DFT results

When In5Co2Ca (Immm) is calculated with DFT-r2SCAN, the average Ca Bader charge is 1.43 e, the average Co Bader charge is -0.46 e and the average In Bader charge is -0.10 e. We ran r2SCAN with spin–orbit coupling on GaZn2Rh4Fe (P4/mmm) and found that its orbital magnetic moment of iron with spins along c is 0.062 μB, its orbital magnetic moment of rhodium with spins along c is 0.014 μB, its orbital moment of Fe for a-axis magnetisation is 0.054 μB and its orbital moment of Rh for a-axis magnetisation is 0.016 μB. When Ni3RuPt (P-1) is calculated with r2SCAN with spin–orbit coupling, the Ru orbital magnetic moment (spin quantization axis along [1 0.14 −0.21]) is 0.049 μB, the Pt orbital magnetic moment (spin quantization axis along [1 0.14 −0.21]) is 0.042 μB, the Ru orbital magnetic moment (spin quantization axis along [−0.08 1 0]) is 0.029 μB and the Pt orbital magnetic moment (spin quantization axis along [−0.08 1 0]) is 0.081 μB. We ran DFT-r2SCAN on Zn9Ir2Ca (I4_1/amd) and found that its size of the Ir NMR quadrupolar coupling CQ is 272 MHz and its highest ν_NQR(Ir) is 150 MHz. When Zn2Co3Mn (Cmmm) is calculated with r2SCAN with spin–orbit coupling, the orbital magnetic moment of manganese with spins along c is 0.015 μB and the Mn orbital magnetic moment (spin quantization axis along b) is 0.015 μB. When NaMgVCl6 (P-31c) is calculated with r2SCAN with spin–orbit coupling, the magnetocrystalline anisotropy constant is -0.12 MJ/m³ and the anisotropy energy E_ani is -0.16 meV per magnetic atom. When Sn3In2ZnAu4 (P3m1) is calculated with DFT-r2SCAN, the A^U is 0.88. We ran r2SCAN with HSE06 band edges on a Te dopant on a Sb site (Te_{Sb}) in schafarzikite-type zinc antimonite (remark: further charges may be stable) and found that its spectral width of the emission at T = 300 K (h⁺ capture, initial q = -1) is 0.57 eV. We ran DFT-r2SCAN on HoCoSi (Pnma) (remark: The state that began with all its spins parallel has moments of quite other sizes, and lies 29 meV per spin above this order in r2SCAN, which is far less than in the model. So its spins don't follow the model, and none of these values can be relied on) and found that its minimum spin-wave velocity is 20 km/s. We ran r2SCAN with spin–orbit coupling on Zn2FeZr6 (P-62m) and found that its orbital magnetic moment of iron with spins along c is 0.031 μB and its orbital moment of Fe for a-axis magnetisation is 0.027 μB. We ran r2SCAN+rVV10 on R3m NiS(11-20) on P-6m2 MoC(10-10) and found that its ideal work of separation is 2.43 J/m2, its shortest film–substrate distance is 1.73 angstrom and its contact potential difference V_CPD is -0.12 eV. When In2PtPd3 (Cmmm) is calculated with DFT-r2SCAN, the EFG Vzz (Pt) is -11.0 ×10²¹ V/m² and the electric field gradient asymmetry η at the platinum nucleus is 0.28. When Cd5HgCl12 (C2/m) is calculated with r2SCAN+rVV10, the EFG Vzz (Hg) is 4.28 ×10²¹ V/m², the electric field gradient asymmetry η at the mercury nucleus is 0.02, the size of the Hg NMR quadrupolar coupling CQ is 40.1 MHz and the highest ν_NQR(Hg) is 20.0 MHz. We ran DFT-r2SCAN on Rh3RuCe2P4 (P-4m2) and found that its per-atom electron population of the occupied Rh(4d) states is 8.2, its normalized first moment of the occupied Rh 4d projected density of states about EF is -3.59 eV, its per-atom electron population of the occupied P(3p) states is 3.4 and its normalized first moment of the occupied P 3p projected density of states about EF is -4.67 eV. When V2SnO6 (P-31m) is calculated with DFT-HSE06, the maximum absolute local magnetic moment on V (atomic-sphere integration) is 0.77 μB. When Mn4SrP2 (Cmmm) is calculated with DFT-r2SCAN, the θCW is -483 K. When interstitial O in brannerite-type CdV2O6 (C2/m) is calculated with r2SCAN with HSE06 band edges, the configuration-coordinate crossing-point barrier for electron capture by the +1 charge state is 0.43 eV. We ran HSE06 with spin–orbit coupling on electrons as charge carriers in Péligot's salt (KCrO3Cl) (remark: The electrons are so heavy that they may hop rather than move in bands, which the calculation assumes) and found that its maximum PF/τ at 600 K is 5.5 ×10¹⁰ W/(m K² s) and its maximum PF/τ at 900 K is 5.0 ×10¹⁰ W/(m K² s). We ran DFT-r2SCAN on Ir2RhMgB (P4/mmm) and found that its EFG Vzz (Rh) is -2.24 ×10²¹ V/m². We ran DFT-r2SCAN on Zr9Mo4Ir (P63/mmc) and found that its EFG Vzz (Ir) is 35.9 ×10²¹ V/m², its electric field gradient asymmetry η at the iridium nucleus is 0.00, its size of the Ir NMR quadrupolar coupling CQ is 709 MHz and its highest ν_NQR(Ir) is 354 MHz. When Ga9Cu2Ca3 (Immm) is calculated with DFT-r2SCAN, the Pugh's ductility index (B/G) is 1.35. When InSe monolayer on a Rh (110) electrode is calculated with r2SCAN+rVV10 (remark: the sheet didn't stay whole), the shift of the vacuum level caused by the 2D overlayer is 0.333 eV. We ran DFT-HSE06 on a H interstitial (H_{i}) in L21 SnTiRu2 (remark: further charges may be stable) and found that its trap level Et − Ev (+/0) is 0.32 eV and its trap depth Ec − Et (+/0) is 0.34 eV. When Ba on La's site in Ba2LaSbO6 (R-3) (in the growth that favours it most) is calculated with r2SCAN with HSE06 band edges, the defect formation energy E^f for a mid-gap Fermi level is -0.72 eV.